formula & case & functional & remark & log10 of net reaction events per site per second at 150 °C, disregarding competing reactions & log10 of net reaction events per site per second at 250 °C, disregarding competing reactions & log10 of net reaction events per site per second at 350 °C, disregarding competing reactions \\
\hline
amorphous HfO2 with 6.7 OH per nm² & reaction O-[C3H9Si]* + HfCpCl3 → O-Hf(C5H5)Cl2* + [C3H9Si]Cl (HfCpCl3 = trichloro(cyclopentadienyl)hafnium) at a full inhibitor layer of (dimethylamino)trimethylsilane (bound by SiMe3(NMe2) + H* → SiC3H9* + C2H7N; 2.5 per nm²), 1.19 nm² cell, gas at 10 Pa & transition-state theory on optB88-vdW//r2SCAN+rVV10 & not checked against measurements; one patch of a glass that a learned potential made; with estimated vibrations & -20.6 & -17.3 & -15.0 \\